Simulation summary

SrCaSc2Sb2S2 (I4/mmm) was studied in r²SCAN, where its G equals 38 GPa and its Young's modulus equals 95 GPa. Within r2SCAN+U, LuBi11W4Te4O42 (P1) is found to have an enthalpy of formation of -1.71 eV per atom. Within r2SCAN+rVV10, InOF (Pbcm) is found to have an enthalpy of formation of -2.32 eV per atom. MnIr2Al4 (Immm) was studied in r²SCAN, where its G equals 95 GPa and its Young's modulus equals 240 GPa.